Within DFT (r2SCAN), Cd₂ZnSe₃ (space group I-4m2) is found to have a K0 of 56 GPa.

Within DFT-PBEsol, LiBiO2 (space group I41/amd) is found to have an enthalpy of formation of -1.45 eV atom⁻¹.

Experiment gives CdTe (F-43m) a shear modulus of 14.2 GPa and a Young's modulus of 36.5 GPa. wurtzite cadmium telluride (optimized starting from the Cmc2_1 phase) was studied in DFT (r2SCAN), where its modulus of rigidity (Hill average) equals 13.57 GPa, its modulus of elasticity (Hill average) equals 36.63 GPa, its C11 equals 59.23 GPa, its C12 equals 33.32 GPa and its C13 equals 27.14 GPa.

Within SevenNet-l3i5 (machine-learned potential), KLaIrO₄ (space group I4mm) is found to have a lowest zone-center optical phonon frequency (negative if imaginary) of 59.81 cm^-1.